{"formula": "rock-salt YN", "case": "biaxially strained by +0.8% in the (110) plane", "experimental value": "unstrained YN (Fm-3m): band gap 1.5 eV", "xc": "QSGW", "calculated band-gap energy [eV]": 1.36}
{"formula": "MnP-type VS", "case": "biaxially strained by -0.8% in the (010) plane", "xc": "CHGNet 0.3.0 (machine-learned potential)", "energy difference ΔE with respect to the unstrained lattice [meV per atom]": 1.300, "avg. in-plane stress (+ = tension) [GPa]": -1.776}
{"formula": "C18H14O2S2", "sg": "P-1", "case": "at 1 GPa", "xc": "r2SCAN+D3(BJ)", "hole conductivity effective mass (directional harmonic mean) [m_e]": 1.462}
{"formula": "V2WAl", "sg": "P42/mmc", "xc": "PET-OMat-S (machine-learned potential)", "VRH shear modulus G [GPa]": 76.90, "modulus of elasticity (Hill average) [GPa]": 201.7, "C11 [GPa]": 306.7, "C12 [GPa]": 119.5, "C13 [GPa]": 108.5, "C33 [GPa]": 315.2}
{"formula": "Ag2ZnCl4", "sg": "Aem2", "xc": "GFN1-xTB (tight binding)", "electron band mass [m_e]": 0.91}
{"formula": "NaMgBiI6", "sg": "P312", "xc": "r2SCAN", "C33 [GPa]": 20.21, "C44 [GPa]": 5.55, "Poisson's ratio (Voigt–Reuss–Hill average)": 0.300, "polycrystalline longitudinal sound velocity [km s⁻¹]": 2.305, "S-wave velocity of the polycrystalline material [km s⁻¹]": 1.233, "θD from the mean sound velocity [K]": 119.7}
{"formula": "SrAuGe2", "sg": "Cmcm", "xc": "PET-MAD-S 1.6 (machine-learned potential)", "VRH shear modulus G [GPa]": 23.16, "modulus of elasticity (Hill average) [GPa]": 62.28, "Poisson's ratio (Voigt–Reuss–Hill average)": 0.345, "polycrystalline longitudinal sound velocity [km s⁻¹]": 3.538, "S-wave velocity of the polycrystalline material [km s⁻¹]": 1.723, "θD from the mean sound velocity [K]": 203.0}
{"formula": "AuNi2VS4", "sg": "P-42m", "case": "on the lattice of AgNi2VS4", "xc": "PBEsol", "D(E) averaged from about 0.2 eV below to about 0.2 eV above EF [states/eV per atom]": 0.856, "spin polarisation in the vicinity of the Fermi level [%]": -32.32, "largest local spin magnetic moment μ_spin [Bohr magnetons]": 0.420}
{"formula": "Ti2CuAl2", "sg": "I4mm", "case": "+2% biaxial strain in the (001) plane", "xc": "r2SCAN", "calculated band-gap energy [eV]": 0.00}
{"formula": "ZrPd7", "sg": "Fm-3m", "case": "3 GPa", "xc": "GFN1-xTB (tight binding)", "incompressibility [GPa]": 153}
{"formula": "Na3Ba3Sb2Bi", "sg": "P-62m", "case": "+3.6% shear strain between [11-20] and [0001]", "xc": "MVS", "calculated lowest direct band-gap energy E_dir [eV]": 1.462}
{"formula": "NbMo2O8", "sg": "C2/m", "xc": "PBEsol", "formation energy per atom [eV/atom]": -2.24}